First-principles data

NiRhNbO6 [P4_2nm] | r2SCAN meta-GGA | mean spins with what they induce (Ni): 1.73 μB | mean spins with what they induce (Rh): 1.49 μB
CsIn2CrF6 [Pnnm] | r2SCAN+U | mean spins with what they induce (Cr): 3 μB
CeMnCl6 [C2/m] | r2SCAN+U+rVV10 | mean spins with what they induce (Mn): 5 μB
SrLaMnO4 [Cmcm] | r2SCAN meta-GGA | mean spins with what they induce (Mn): 3.98 μB
SrCoSeO6 [C2] | r2SCAN+U | mean spins with what they induce (Co): 1 μB
Al2V2O7 [C2/c] | r2SCAN+U | mean spins with what they induce (V): 1 μB
Ba2InHfO6 [Fm-3m] | r2SCAN meta-GGA | mean spins with what they induce (O): 0.17 μB
CaGe2VO6 [C2/c] | r2SCAN meta-GGA | mean spins with what they induce (V): 2.91 μB
ScIn2VO6 [R3] | r2SCAN+U | mean spins with what they induce (V): 2 μB
LaMo(PO4)2 [P-3m1] | r2SCAN+U | mean spins with what they induce (Mo): 3 μB
SrNi3Pd4O12 [Im-3] | r2SCAN meta-GGA | mean spins with what they induce (Ni): 1.84 μB
BaSrMnS3 [Cmcm] | r2SCAN meta-GGA | mean spins with what they induce (Mn): 4.92 μB
Pt3IrO8 [P63mc] | r2SCAN meta-GGA | mean spins with what they induce (Ir): 1 μB
Sr2NiF6 [P42/mnm] | r2SCAN+U | mean spins with what they induce (Ni): 2 μB
BaVF5 [C2/c] | r2SCAN+U | mean spins with what they induce (V): 2 μB
NaGd(NH2)4 [C2/c] | r2SCAN meta-GGA | mean spins with what they induce (Gd): 7 μB
SrYCu2O5 [P4/mmm] | r2SCAN meta-GGA | mean spins with what they induce (Cu): 1.04 μB
Ti6SnSb [Pm-3] | r2SCAN meta-GGA | mean spins with what they induce (Ti): 1.04 μB
RhRuF6 [P312] | r2SCAN meta-GGA | mean spins with what they induce (Ru): 1 μB
Zr3Ti2Rh3 [Immm] | r2SCAN meta-GGA | mean spins with what they induce (Ti): 0.59 μB
CrOF [Pmmn] | r2SCAN+U+rVV10 | mean spins with what they induce (Cr): 3 μB
YCoGeH [P4/nmm] | r2SCAN meta-GGA (remark: With all its spins parallel, the crystal lies 8.0 meV per spin above this order in r2SCAN, which is far less than in the model. So its spins don't follow the model, and none of these values can be relied on) | mean spins with what they induce (Co): 0.64 μB
ScGa2MoO6 [C2/c] | r2SCAN+U | mean spins with what they induce (Mo): 3 μB
SrPtAsO6 [P312] | r2SCAN meta-GGA | mean spins with what they induce (Pt): 1 μB
CrB-type ScGa | r2SCAN meta-GGA | mean spins with what they induce (Sc): 0.18 μB
ZnRuSbO6 [P42nm] | r2SCAN meta-GGA | mean spins with what they induce (Ru): 3 μB
Na2MoReO6 [P2_1/c] | r2SCAN meta-GGA | mean spins with what they induce (Mo): 1.31 μB
SrMnF4 [Cmcm] | r2SCAN+U | mean spins with what they induce (Mn): 5 μB
AgCrSe2 [R-3m] | r2SCAN meta-GGA | mean spins with what they induce (Cr): 3 μB
Na2MnHf2Se6 [C2/m] | r2SCAN+rVV10 | mean spins with what they induce (Mn): 5 μB
Tl3Mn2VF9 [P-3m1] | r2SCAN+U | mean spins with what they induce (Mn): 5 μB | mean spins with what they induce (V): 3 μB
La2Fe2O7 [Fd-3m] | r2SCAN meta-GGA | mean spins with what they induce (Fe): 3.98 μB